Computed values

Within revPBE, Ti<sub>3</sub>InO<sub>6</sub> [R3] (remark: doubtful: it includes the strain energy of another functional's geometry) is found to have an energy of mixing from In2O3 and Ti2O3 in the R-3c structure of 77.68 meV/atom. Within revPBE, TiIn<sub>3</sub>O<sub>6</sub> [R3] (remark: doubtful: it includes the strain energy of another functional's geometry) is found to have an energy of mixing from In2O3 and Ti2O3 in the R-3c structure of 26.40 meV/atom. Within PBE+rVV10L, TiInO3 [R3c] (remark: doubtful: it includes the strain energy of another functional's geometry) is found to have an energy of mixing from In2O3 and Ti2O3 in the R-3c structure of 81.99 meV/atom.